hydroxylated m-HfO<sub>2</sub>(-111) with 2.3 terminal OH, 2.3 bridging OH and 2.3 adsorbed H<sub>2</sub>O per nm², band of the torsion of OH bonded to Hf (3 modes per cell), slab model with a cell area of 1.3 nm² by r2SCAN+rVV10 (remark: not checked against measurements) -> IR band intensity per simulation cell (electric field along the surface normal) 2.0 km/mol
hydroxylated (101) face of α-cristobalite SiO<sub>2</sub> with 4.9 OH nm⁻² present as single silanols, band of the O-H stretch of hydrogen-bonded OH bonded to Si (one mode per cell) at the reacting site before the step Hf-O-H* + SiH3(NiPr2) → Hf-O-SiH3* + HNiPr2 (earlier: HfCl4 binds at O-H and loses Cl as HCl, then H2O replaces the grafted group's Cl with OH, releasing HCl (three times)), slab model with a cell area of 1.6 nm² by DFT (PBEsol) (remark: not checked against measurements) -> IR band intensity per simulation cell (electric field along the surface normal) 290 km/mol
otherwise H-covered Ge(110), band of the Si-H stretch of SiH bonded to Ge (mixed with the Ge-H stretch of GeH bonded to three Ge; one mode per cell) at the reacting site after the step SiH3* → SiH* + H2(g) (at two bonded surface atoms (Ge-SiH3 and Ge-H)), 1.4 nm² cell by rev-vdW-DF2 (remark: not checked against measurements; the product may have lower forms) -> IR band intensity per simulation cell (electric field along the surface normal) 0.4 km/mol
dimerized 2×1 (100) surface of Si<sub>0.5</sub>Ge<sub>0.5</sub> with one hydrogen atom chemisorbed on each dimer atom, band of the skeletal bend at Mo bonded to Cl, two O and Si (mixed with the Mo-Cl stretch of Cl bonded to Mo; one mode per cell) at the reacting site after the step Si-H* + MoO2Cl2 → Si-MoO2Cl* + HCl, slab model with a cell area of 1.2 nm² by DFT (PBEsol) (remark: not checked against measurements; one random arrangement of the alloy; the product may have lower forms; rough, from few k-points) -> IR band intensity per simulation cell (sum over both field directions parallel to the surface) 11 km/mol
hydroxylated α-Al<sub>2</sub>O<sub>3</sub>(0001) with a bridging OH density of 15.3 nm⁻², band of the symmetric C-H stretch of CH3 bonded to Si (3 modes per cell) at the reacting site after the step O-H* + SiMe3(NMe2) → O-SiMe3* + HNMe2, slab model with a cell area of 1.4 nm² by r2SCAN+rVV10 (remark: not checked against measurements; the product may have lower forms) -> IR band intensity per simulation cell (electric field along the surface normal) 11 km/mol
AlN(0001) covered by 3/4 ML NH<sub>2</sub> + 1/4 ML NH<sub>3</sub> at Al atop sites, band of the rock of NH2 bonded to Al (mixed with the torsion of NH2 bonded to Al; the 2nd highest in wavenumber of 3 such; 2 modes per cell), slab model with a cell area of 1.0 nm² by DFT (PBEsol) (remark: not checked against measurements; the slab has an unscreened polarization field; rough, from few k-points) -> IR band intensity per simulation cell (sum over both field directions parallel to the surface) 61 km/mol
(0001)-oriented hexagonal La<sub>2</sub>O<sub>3</sub> with a hydroxylated surface (OH coverage: 10.0 nm⁻²), band of the O-H stretch of weakly hydrogen-bonded OH bonded to three La (one mode per cell), slab model with a cell area of 1.2 nm² by DFT (PBEsol) (remark: not checked against measurements; one of several forms of this termination) -> IR band intensity per simulation cell (electric field along the surface normal) 4.6 km/mol
hydroxylated (0001) face of wurtzite-phase ZnO with bridging OH at an areal density of 5.6 nm⁻², band of the symmetric Mo-O stretch of O bonded to Mo and Zn (mixed with the skeletal bend at Zn bonded to four O; one mode per cell) at the reacting site after the step O-H* + MoO2Cl2 → O-MoO2Cl* + HCl, slab model with a cell area of 1.1 nm² by rev-vdW-DF2 (remark: not checked against measurements; the slab has an unscreened polarization field; the product may have lower forms) -> IR band intensity per simulation cell (electric field along the surface normal) 44 km/mol